First-principles data

Crystal	Symmetry	Method	Result	measured
UOCl	R-3m, No. 166	r2SCAN+rVV10	formation energy -2.91 eV/atom	UOCl (P4/nmm): formation enthalpy = -833.9 kJ/mol (298.15 K, solution calorimetry)
V3PdPt4	Pmmm, No. 47	DFT (r2SCAN)	EFG Vzz (Pd) -4.81 ×10²¹ V/m²; asymmetry parameter of the electric field gradient at Pd 0.25; magnitude of CQ(Pd) 76.8 MHz; highest Pd NQR frequency 22.8 MHz	-